DFT results

At the rev-vdW-DF2 level, Mo(C$_6$H$_6$)$_2$ adsorbed on the clean RuO$_2$(110) surface (undissociated, 0.85 molecules/nm²) (remark: partly dissociated, with a bond stretched by over 18%; at best metastable, as a reacted form is lower in r2SCAN+rVV10) shows a shortest bond from adsorbate Mo to surface O of 1.84 angstrom.